Compound; Symmetry; Case; Method; Remark; Result
Ca3Ag7Zn2; C2/m, monoclinic; neutral Zn vacancy defect, 36-atom cell; DFT (r2SCAN); -; "mean outward relaxation of the nearest neighbours around the defect -0.051 Å; maximum host-atom displacement 0.168 Å"
IrRh4Al5; P4/mmm, tetragonal; -; HSE03; -; density of states N(E) averaged over approximately EF ± 0.2 eV 0.173 states/eV per atom
Ac4O4Br3Cl; I4mm, tetragonal; -; MACE-MPA-0 (machine-learned potential); -; "Hill shear modulus 29.36 GPa; Young's modulus (Voigt–Reuss–Hill average) 75.74 GPa; highest Γ-point phonon frequency of the simulation cell 467.6 cm^-1; formation energy referenced to the P4/nmm phases of AcOBr and AcOCl 3.301 meV/atom; polycrystalline Poisson's ratio ν (Hill average) 0.290; longitudinal acoustic velocity (polycrystalline average) 3.636 km/s"
Ti3Nb2Ru5 (110) surface; P2/m, monoclinic; 8.4 Å film; DFT (PBEsol); -; density of states N(E) averaged over approximately EF ± 0.2 eV 0.734 states/eV per atom
LaPt5Sb; P-1, triclinic; neutral Pt vacancy defect (11-fold site), 42-atom cell, from the pure elements; optPBE-vdW; doubtful: it includes the strain energy of another functional's geometry; defect formation enthalpy ΔHf 1.21 eV
FeIrGa; P-62m, hexagonal; neutral Ir-on-Ga antisite, 27-atom cell; hybrid DFT (HSE06); -; "density of states N(E) averaged over approximately EF ± 0.4 eV 0.255 states/eV per atom; spin polarization near the Fermi level 8.44 %; total magnetic moment per cell 32.1 μB; highest spin moment of any atom 3.547 μB"
MoVSe2Te2; P3m1; W substituting for Mo, 1 in 4; HSEsol; -; "total magnetic moment per cell 4 μB; highest spin moment of any atom 1.289 μB"
AgAuCl4 (silver tetrachloroaurate); -; neutral Cl vacancy defect (2-fold site) in a sheet, 36-atom cell; DFT (PBEsol); -; "total magnetic moment per cell 1 μB; highest spin moment of any atom 0.312 μB"
Pd4Al (001) surface; P2_13, cubic; 9.9 Å film; MS-B86bl; -; calculated band gap 0.00 eV
SrB2C2; I4/mcm, tetragonal; -; PET-OMAD-S (machine-learned potential); -; "elastic stiffness constant C44 57.02 GPa; polycrystalline Poisson's ratio ν (Hill average) 0.215; longitudinal acoustic velocity (polycrystalline average) 8.230 km/s; isotropic aggregate VS 4.961 km/s; θD from the mean sound velocity 721.7 K"
Cs2NiCl5; I4mm; neutral Cs vacancy, 32-atom cell; DFT (r2SCAN); -; "mean outward relaxation of the nearest neighbours around the defect 0.068 Å; maximum host-atom displacement 0.146 Å"
Ca2Pd3Sb; P63/mmc; In substituting for Sb, 1 in 6; r2SCAN+SOC; doubtful: it includes the strain energy of another functional's geometry; energy of substitution 0.56 eV
AuGaS2; R-3m, rhombohedral; -; hybrid DFT (HSE06); -; "calculated width of the largest electronic gap close to EF 1.558 eV; calculated HOMO-LUMO gap 1.558 eV"
GaAlNAs; Pmn21; -; r2SCAN+D4; -; formation energy per atom -0.68 eV atom⁻¹
TiCoGe2 (100) surface; P4/nmm, tetragonal; 9.2 Å film; DFT (r2SCAN); -; density of states N(E) averaged over approximately EF ± 0.2 eV 0.574 states/eV per atom
Y4N2Te3; C2/m; -; PET-MAD-S 1.6 (machine-learned potential); -; lowest zone-centre optic mode frequency (negative when imaginary) 48.02 cm^-1
In2Ga2SSe3; Pm, monoclinic; -; r2SCAN+D3(BJ); -; "cell parameter a 6.662 Å; b lattice parameter 3.820 Å; c 8.508 Å; calculated density 5.064 g/cm3; mean distance to the closest neighbouring atom 2.460 Å; conventional-cell β 104.9 deg"
Co8Pt3 (100) surface; C2/m, monoclinic; 7.8 Å film; r2SCAN+rVV10; -; "density of states N(E) averaged over approximately EF ± 0.2 eV 0.758 states/eV per atom; spin polarization near the Fermi level -66.68 %; highest spin moment of any atom 2.195 μB"
Ta2Rh3; Fdd2; -; DFT (PBEsol); -; density of states N(E) averaged over approximately EF ± 0.2 eV 0.698 states/eV per atom
Cu2NiZnTe4; I-42m; Se substituting for Te, 1 in 16; DFT (PBEsol); -; energy of substitution -0.31 eV
La4Ir3Cu; Pmm2, orthorhombic; neutral Cu-on-Ir antisite (site 2 of 3), 32-atom cell, from the pure elements; DFT (PBEsol); -; defect formation enthalpy ΔHf 0.59 eV
YB4; P4/mbm; O substituting for B (site 1 of 3), 1 in 32; MACE-MPA-0 (machine-learned potential); -; energy of substitution 0.43 eV
SnSi7C2Ge6; Imm2, orthorhombic; neutral Sn-on-Si antisite (next to 4 Ge), 32-atom cell; GFN1-xTB (tight binding); -; density of states N(E) averaged over approximately EF ± 0.4 eV 0.276 states/eV per atom
MnNiSn; F-43m; (110) surface, 6.1 Å film; DFT (r2SCAN); -; vacuum work function 4.33 eV